Computed values

chalcopyrite BeSnN₂ by DFT (r2SCAN) -> closest Be–N contact distance 1.80 Å, closest Sn–N contact distance 2.07 Å
C1 Ge2 N1 Zr4 (P3̄m1, trigonal) by DFT (r2SCAN) -> principal EFG component Vzz at the Ge site -20.0 ×10²¹ V/m², asymmetry parameter of the electric field gradient at Ge 0.00, absolute value of the nuclear quadrupole coupling constant of germanium 95.0 MHz, highest-frequency Ge NQR line 15.8 MHz, principal EFG component Vzz at the C site 0.16 ×10²¹ V/m², asymmetry parameter of the electric field gradient at C 0.00
VWMo14 (Cmmm) by DFT (r2SCAN) -> V 3d electron count per atom (filled states) 3.8, EF-referenced center of mass of the occupied V 3d partial DOS -1.95 eV, W 5d electron count per atom (filled states) 4.8, EF-referenced center of mass of the occupied W 5d partial DOS -2.99 eV, Mo 4d electron count per atom (filled states) 5.2, EF-referenced center of mass of the occupied Mo 4d partial DOS -2.90 eV
Ca1 Mg6 O8 V1 (P4/mmm, tetragonal) by DFT (r2SCAN) -> mean V spin moment together with the spin it induces in its surroundings 2.91 μB
Ge1 Si1 (Pmma, orthorhombic) by DFT (r2SCAN) -> cell volume per atom 21.4 Å³/atom
Sr4Sn3O10 (I4/mmm) by hybrid DFT (HSE06) -> calculated minimum vertical gap between the valence and conduction bands 4.10 eV, calculated Eg (with SOC) 3.62 eV, calculated minimum direct band gap with spin-orbit coupling 4.09 eV
Ca2 Ge4 Pt3 Zr1 (P4̄m2, tetragonal) by DFT (r2SCAN) -> ωp 3.59 eV, rms Fermi velocity ⟨v_F²⟩^(1/2) 5.11 ×10⁵ m/s, resistivity–mean free path product (ρλ) 20.4 ×10⁻¹⁶ Ω m², ħω_p,min 1.79 eV, ωp,max 4.20 eV, product of resistivity and electron mean free path along the most favourable axis 15.1 ×10⁻¹⁶ Ω m²
Cl8 In1 K2 Pu1 (P2/m, monoclinic) by r2SCAN+rVV10 shifted to the HSE06 gap -> direct absorption edge (α = 1 μm⁻¹) 5.16 eV, calculated blueshift of the absorption onset from the bandgap 1.71 eV, direct absorption edge (α = 10 μm⁻¹) 6.31 eV, α at 589 nm (direct transitions only) 0.00 per μm, η_max of an ideal 0.5 μm thick solar cell (direct transitions only) 0.0 %
Li1 O6 Sr3 Tc1 (R3̄c, rhombohedral) by DFT (r2SCAN) -> calculated band gap 0.30 eV
Ag3 La1 Si2 (C2/m, monoclinic) by DFT (r2SCAN) -> cell volume per atom 19.7 Å³/atom
Pu2 S6 Tl3 Y1 (C2/m, monoclinic) by r2SCAN+rVV10 -> magnitude of the Pu spin magnetic moment with spin-orbit coupling 4.53 μB
Fe19 P12 Th5 (C2/m, monoclinic) by DFT (r2SCAN) -> cell volume per atom 14.4 Å³/atom